Relaxed structures from a DFT study of the aqueous oxidation of the Si-H bond of Si(SiH3)3-H (a cluster model of silicon) by H2O2; 3 further explicit waters

They can include metastable forms and fragments. Learned potentials proposed many of the starting structures.

An intermediate (18 H, 5 O and 4 Si atoms, singlet), relaxed in B3LYP-D4 in a continuum of water:
27
pbc="F F F"
Si -2.424 0.783 1.017
Si -0.168 0.628 1.638
Si 1.281 2.19 0.66
Si -0.534 2.089 3.594
H 0.34 -0.472 2.525
O 0.255 -0.804 0.348
O -0.045 -0.443 -1.04
O 2.145 -0.915 -2.32
O 0.743 -3.169 -3.349
O -1.381 -2.289 -1.978
H -3.299 0.316 2.131
H -2.775 2.212 0.774
H -2.831 0.017 -0.195
H 0.617 3.524 0.599
H 1.765 1.876 -0.714
H 2.496 2.36 1.509
H 0.731 2.434 4.328
H -1.394 1.451 4.647
H -1.184 3.419 3.348
H 0.846 -0.554 -1.53
H -0.681 -1.239 -1.411
H 2.413 -0.226 -2.95
H 2.916 -1.053 -1.744
H 1.141 -4.002 -3.052
H 1.357 -2.467 -3.042
H -0.663 -2.753 -2.496
H -1.669 -2.915 -1.294
